## cubic cobalt(II) oxide (Fm-3m), gap: HSE06, wavelength: 193, period: 100, width: 30, height: 150
an index that was given by hand results
remark: with an index that was given by hand
wire-grid polarizer extinction ratio at 193 nm: 38.3 dB
wire-grid polarizer transmittance at 193 nm: 28 %
film refractive index at 193 nm: 2.26
k_film(193 nm): 1.05

## SmMgTl (P-62m)
Meep, on r2SCAN results
wire-grid polarizer extinction ratio at 193 nm: 8.1 dB
wire-grid polarizer transmittance at 193 nm: 26 %

## chalcopyrite-type CuPN2
Meep, on r2SCAN+rVV10 with the gap of HSE06 results
wire-grid polarizer extinction ratio at 193 nm: 33.9 dB
wire-grid polarizer transmittance at 193 nm: 22 %

## Ba2UN3 (Cmme), gap: HSE06, wavelength: 193, period: 100, width: 30, height: 150
an index that was given by hand results
remark: with an index that was given by hand
wire-grid polarizer extinction ratio at 193 nm: 26.3 dB
wire-grid polarizer transmittance at 193 nm: 28 %
film refractive index at 193 nm: 1.88
k_film(193 nm): 1.43

## Sc8As4Se3 (C2/m)
Meep, on r2SCAN results
wire-grid polarizer extinction ratio at 193 nm: 20.6 dB
wire-grid polarizer transmittance at 193 nm: 28 %

## RhTi3S6 (R-3)
Meep, on r2SCAN results
wire-grid polarizer extinction ratio at 193 nm: 19.6 dB
wire-grid polarizer transmittance at 193 nm: 28 %

## CaCu3Pt4O12 (Im-3)
Meep, on r2SCAN with the gap of HSE06 results
wire-grid polarizer extinction ratio at 193 nm: 29.3 dB
wire-grid polarizer transmittance at 193 nm: 28 %

## CuHg3Se4 (I-42m)
Meep, on r2SCAN results
wire-grid polarizer extinction ratio at 193 nm: 29.1 dB
wire-grid polarizer transmittance at 193 nm: 28 %

## La2MgFeO6 (C2/m), gap: own, wavelength: 193, period: 100, width: 30, height: 150
Meep, on r2SCAN results
wire-grid polarizer extinction ratio at 193 nm: 32.0 dB
wire-grid polarizer transmittance at 193 nm: 30 %

## AcVO4 (P21/c)
Meep, on r2SCAN+rVV10 with the gap of HSE06 results
wire-grid polarizer extinction ratio at 193 nm: 24.5 dB
wire-grid polarizer transmittance at 193 nm: 34 %

## Y3Zr2Sb3 (P6_3/mcm)
Meep, on r2SCAN+rVV10 results
wire-grid polarizer extinction ratio at 193 nm: 21.7 dB
wire-grid polarizer transmittance at 193 nm: 33 %

## Cd11In (I4_1/amd)
Meep, on r2SCAN results
wire-grid polarizer extinction ratio at 193 nm: -4.2 dB
wire-grid polarizer transmittance at 193 nm: 20 %

## Ho6IrO12 (R-3)
Meep, on r2SCAN with the gap of HSE06 results
wire-grid polarizer extinction ratio at 193 nm: 14.1 dB
wire-grid polarizer transmittance at 193 nm: 40 %

## La7Sn3N2 (Cmmm)
Meep, on r2SCAN results
wire-grid polarizer extinction ratio at 193 nm: 11.2 dB
wire-grid polarizer transmittance at 193 nm: 26 %

## HfTaC2 (R-3m)
Meep, on r2SCAN results
wire-grid polarizer extinction ratio at 193 nm: 27.1 dB
wire-grid polarizer transmittance at 193 nm: 29 %

## BaInAs (P4/nmm)
Meep, on r2SCAN+rVV10 results
wire-grid polarizer extinction ratio at 193 nm: 14.1 dB
wire-grid polarizer transmittance at 193 nm: 27 %